MnPt<sub>3</sub> (No. 194) by r2SCAN -> states at the Fermi level per eV per atom of its element (Mn 3d) 0.21, states at the Fermi level per eV per atom of its element (Pt 5d) 0.89
Nb6Mo3Rh (P21/m) by r2SCAN -> states at the Fermi level per eV per atom of its element (Nb 4d) 0.53, states at the Fermi level per eV per atom of its element (Mo 4d) 0.57, states at the Fermi level per eV per atom of its element (Rh 4d) 0.48
Ba<sub>5</sub>SrZn<sub>6</sub> (No. 65) by r2SCAN -> states at the Fermi level per eV per atom of its element (Ba 5d) 0.88, states at the Fermi level per eV per atom of its element (Sr 4d) 0.71, states at the Fermi level per eV per atom of its element (Zn 3d) 0.005
AuNbSe<sub>2</sub> (No. 194) by r2SCAN -> states at the Fermi level per eV per atom of its element (Au 5d) 0.011, states at the Fermi level per eV per atom of its element (Nb 4d) 0.28, states at the Fermi level per eV per atom of its element (Se 4p) 0.027
Hf<sub>4</sub>C<sub>3</sub>N (No. 166) by r2SCAN -> states at the Fermi level per eV per atom of its element (Hf 5d) 0.18, states at the Fermi level per eV per atom of its element (C 2p) 0.10, states at the Fermi level per eV per atom of its element (N 2p) 0.062
Ti<sub>4</sub>Ni<sub>15</sub>Pd (No. 123) by r2SCAN -> states at the Fermi level per eV per atom of its element (Ti 3d) 0.22, states at the Fermi level per eV per atom of its element (Ni 3d) 0.54, states at the Fermi level per eV per atom of its element (Pd 4d) 0.81
YZr2Zn6 (P6/mmm) by r2SCAN -> states at the Fermi level per eV per atom of its element (Y 4d) 0.84, states at the Fermi level per eV per atom of its element (Zr 4d) 1.08, states at the Fermi level per eV per atom of its element (Zn 3d) 0.014
Gd<sub>2</sub>Pd<sub>6</sub>Si (No. 166) by r2SCAN -> states at the Fermi level per eV per atom of its element (Gd 5d) 0.43, states at the Fermi level per eV per atom of its element (Gd 4f) 0.025, states at the Fermi level per eV per atom of its element (Pd 4d) 0.12, states at the Fermi level per eV per atom of its element (Si 3p) 0.36
MnPt<sub>6</sub>Cu (No. 123) by r2SCAN -> states at the Fermi level per eV per atom of its element (Mn 3d) 0.25, states at the Fermi level per eV per atom of its element (Pt 5d) 0.83, states at the Fermi level per eV per atom of its element (Cu 3d) 0.25
Sc<sub>4</sub>ZrAl<sub>5</sub> (No. 123) by r2SCAN -> states at the Fermi level per eV per atom of its element (Sc 3d) 0.63, states at the Fermi level per eV per atom of its element (Zr 4d) 1.16, states at the Fermi level per eV per atom of its element (Al 3p) 0.11
Sc6Rh5Sn (Immm) by r2SCAN -> states at the Fermi level per eV per atom of its element (Sc 3d) 0.26, states at the Fermi level per eV per atom of its element (Rh 4d) 0.40, states at the Fermi level per eV per atom of its element (Sn 5s) 0.074, states at the Fermi level per eV per atom of its element (Sn 5p) 0.32
ZrVCo<sub>2</sub> (No. 62) by r2SCAN -> states at the Fermi level per eV per atom of its element (Zr 4d) 0.60, states at the Fermi level per eV per atom of its element (V 3d) 0.68, states at the Fermi level per eV per atom of its element (Co 3d) 0.57
Ba2RhPtSn4 (Amm2) by r2SCAN -> states at the Fermi level per eV per atom of its element (Ba 5d) 0.35, states at the Fermi level per eV per atom of its element (Rh 4d) 0.50, states at the Fermi level per eV per atom of its element (Pt 5d) 0.22, states at the Fermi level per eV per atom of its element (Sn 5s) 0.043, states at the Fermi level per eV per atom of its element (Sn 5p) 0.37
TbAgAs<sub>2</sub> (No. 62) by r2SCAN -> states at the Fermi level per eV per atom of its element (Tb 5d) 0.085, states at the Fermi level per eV per atom of its element (Ag 4d) 0.031, states at the Fermi level per eV per atom of its element (As 4s) 0.012, states at the Fermi level per eV per atom of its element (As 4p) 0.15
Fe<sub>2</sub>Rh<sub>3</sub>Ir<sub>5</sub> (No. 12) by r2SCAN -> states at the Fermi level per eV per atom of its element (Fe 3d) 0.58, states at the Fermi level per eV per atom of its element (Rh 4d) 0.85, states at the Fermi level per eV per atom of its element (Ir 5d) 0.78
Ni<sub>2</sub>GaSi (No. 123) by r2SCAN -> states at the Fermi level per eV per atom of its element (Ni 3d) 0.22, states at the Fermi level per eV per atom of its element (Ga 4s) 0.065, states at the Fermi level per eV per atom of its element (Ga 4p) 0.16, states at the Fermi level per eV per atom of its element (Si 3p) 0.13
SrPd<sub>4</sub>Zn<sub>6</sub> (No. 187) by r2SCAN -> states at the Fermi level per eV per atom of its element (Sr 4d) 0.68, states at the Fermi level per eV per atom of its element (Pd 4d) 0.19, states at the Fermi level per eV per atom of its element (Zn 3d) 0.009
Mn (manganese metal) (No. 139) by r2SCAN -> states at the Fermi level per eV per atom of its element (Mn 3d) 0.51
W<sub>3</sub>RuIr<sub>2</sub> (No. 123) by r2SCAN -> states at the Fermi level per eV per atom of its element (W 5d) 0.58, states at the Fermi level per eV per atom of its element (Ru 4d) 0.75, states at the Fermi level per eV per atom of its element (Ir 5d) 0.33
TaIrTe<sub>4</sub> (tantalum iridium telluride) (No. 8) by r2SCAN+rVV10 -> states at the Fermi level per eV per atom of its element (Ir 5d) 0.021, states at the Fermi level per eV per atom of its element (Ta 5d) 0.14, states at the Fermi level per eV per atom of its element (Te 5s) 0.001, states at the Fermi level per eV per atom of its element (Te 5p) 0.061
Ti<sub>6</sub>Rh<sub>7</sub>Al<sub>16</sub> (No. 225) by r2SCAN -> states at the Fermi level per eV per atom of its element (Ti 3d) 1.31, states at the Fermi level per eV per atom of its element (Rh 4d) 0.34, states at the Fermi level per eV per atom of its element (Al 3p) 0.26
La<sub>2</sub>PtZn<sub>4</sub>Ga<sub>3</sub> (No. 115) by r2SCAN -> states at the Fermi level per eV per atom of its element (La 5d) 1.06, states at the Fermi level per eV per atom of its element (La 4f) 0.099, states at the Fermi level per eV per atom of its element (Pt 5d) 0.30, states at the Fermi level per eV per atom of its element (Zn 3d) 0.016, states at the Fermi level per eV per atom of its element (Ga 4s) 0.034, states at the Fermi level per eV per atom of its element (Ga 4p) 0.46
Sr3In4Al2 (Cm) by r2SCAN -> states at the Fermi level per eV per atom of its element (Sr 4d) 0.25, states at the Fermi level per eV per atom of its element (In 5s) 0.051, states at the Fermi level per eV per atom of its element (In 5p) 0.18, states at the Fermi level per eV per atom of its element (Al 3p) 0.20
Y<sub>6</sub>Mg<sub>23</sub>Zn (No. 225) by r2SCAN -> states at the Fermi level per eV per atom of its element (Y 4d) 1.63, states at the Fermi level per eV per atom of its element (Zn 3d) 0.019